reaction Ru(cod)(CO)3* → Ru(CO)3* + cod* on Ru(0001) precovered with 7.5 CO per nm², 1.59 nm² cell, cod: 1,5-cyclooctadiene by harmonic transition-state theory on RPBE//rev-vdW-DF2 (remark: only an estimate, as no saddle converged; may be too fast, as any rise to the separated fragments isn't counted) → log10 of the reaction probability per collision from the gas (300 °C, if the layer doesn't block it) -41.1